formula, symmetry, method, result
PtS2, P21/c, r2SCAN+rVV10, hole density-of-states effective mass 1.2 m_0; effective DOS Nv (T = 300 K) 3.4e+19 per cm³; VB1–VB2 splitting 0.00 eV
Li2B2O4(OH)4, P21/c, r2SCAN+rVV10, hole density-of-states effective mass 7.6 m_0; effective DOS Nv (T = 300 K) 5.3e+20 per cm³; VB1–VB2 splitting 0.00 eV
Cu2O7Se2, Pba2, r2SCAN+rVV10, hole density-of-states effective mass 8.9 m_0; effective DOS Nv (T = 300 K) 6.7e+20 per cm³; VB1–VB2 splitting 0.00 eV
Zn(O2)Cl2, P-1, r2SCAN+rVV10, hole density-of-states effective mass 19 m_0; effective DOS Nv (T = 300 K) 2e+21 per cm³; VB1–VB2 splitting in the spin channel of the VBM 0.01 eV